Simulation summary

formula, symmetry, theory, static permittivity, measured
rhombohedral NaMgF3 (sodium magnesium fluoride), No. 161, r²SCAN, 7.2, -
hexagonal Y2O2S, P-3m1, r²SCAN, 13.2, static permittivity 18 (approximate value)
monoclinic Ga3ZnTc5Si6, No. 8, r²SCAN, 45.5, -
CaCN2, R-3m, r²SCAN, 7.5, -